Calculated properties

1. clean Rh(111), surface Rh atom (bonded to 9 Rh, and to Sn of the adsorbate; level with the adsorbate-free surface's top heavy atom) beside reacted Sn(NMe2)4 (split into C6H18N3Sn (on Rh) and C2H6N (on Rh)), coverage 1.01 per nm²: RPBE ΔSCF on r2SCAN+rVV10 geometries (remark: its lab check passed, but had no case like this; other products may be lower) core-level Rh 3d5/2 binding energy (from the Fermi level, calibrated to one measured line) 307.00 eV, core-level Rh 3d5/2 binding-energy shift (relative to the substrate's own line) -0.22 eV